Calculated properties

RuRhAl₂(110) (space group P4/mmm, #123), 8.4 Å thick film
functional: DFT-r2SCAN
work function φ: 4.72 eV